Calculated properties

Within DFT-PBE, a freestanding sheet of Ge2PBr (uniaxial strain of +1.2% parallel to the shortest primitive vector) is found to have a calculated band gap of 1.04 eV.
Within PBE0@PBE, Sn3CdO4 [P4mm] (cell parameters taken from Sn3MgO4) is found to have a calculated smallest direct gap of 2.388 eV.
Within HSE06@PBE, rocksalt silver(I) chloride [Fm-3m] (uniaxially strained by -1.5% along [110]) is found to have a calculated smallest direct gap of 4.678 eV. As measured, unstrained AgCl (Fm-3m) has a smallest direct gap of 5.15 eV (single crystal, direct transition at zone centre).
Within rVV10, cubic nickel(II) oxide (remark: not the ground state) is found to have a net magnetic moment of 0.92 μB per atom.
Within PET-OMat-S (machine-learned potential), LiInB2C2 [P-3m1] is found to have a lowest optical phonon at the zone centre (negative if imaginary) of -72.01 cm⁻¹.
Within GLLB-SC, paraelectric LiNbO3 [R-3c] (at 16 GPa) is found to have a mean electron effective mass of 0.82 electron masses.
TiTaCSi [R3m] was studied in MACE-MPA-0 (machine-learned potential), where its volume equals 13.5 Å³ per atom.
Within DFT (LDA), hexagonal nickel antimonide (uniaxially strained by +2% along [0001]) is found to have a density of states within about 0.2 eV of the Fermi level of 0.454 states/eV per atom, a mean Fermi velocity of 6.587 10⁵ m/s, an energy relative to the unstrained cell of 2.545 meV/atom and a uniaxial stress, positive in tension of 3.036 GPa.
Within DFT-PBEsol, cadmium metastannate (CdSnO3) [R32] (biaxially strained by +1.5% in the (0001) plane) is found to have a mean electron effective mass of 0.14 electron masses.
Within PBE+D3(BJ), 1T-nickel ditelluride ((0001) biaxial strain, ε∥ = +2%, ε⊥ = 0) is found to have a density of states within about 0.2 eV of the Fermi level of 0.535 states/eV per atom, a mean Fermi velocity of 5.850 10⁵ m/s, an energy relative to the unstrained cell of 9.841 meV/atom and a mean in-plane stress, positive in tension of 3.367 GPa.
Within PBEsol0, ordered Sc0.5Al0.5N [P4/mmm] is found to have a calculated band gap of 2.50 eV.
Sn2WSiO8 [R3m] (under 1 GPa) was studied in DFT-r2SCAN, where its hole mass (harmonic mean over directions) equals 3.139 m_e.
SiGe11 [P3m1] (uniaxially strained by -0.75% along [11-20]) was studied in Tersoff (force field), where its volume equals 22.3 Å³ per atom.
CuZnO2 [P3m1] was studied in DFT-PBEsol, where its volume equals 11.5 Å³ per atom.
VCoSi [Pnma] (+2.25% shear strain between [001] and [010]) was studied in DFT (LDA), where its density of states within about 0.4 eV of the Fermi level equals 0.759 states/eV per atom.
Within PET-MAD-S 1.6 (machine-learned potential), PbSiCSn [Cm] (under 0.5 GPa) is found to have a volume of 21.0 Å³ per atom.